Q: What does HSE06 give for CaGeF6 (Fm-3m)?
A: The energy of formation is -3.20 eV per atom.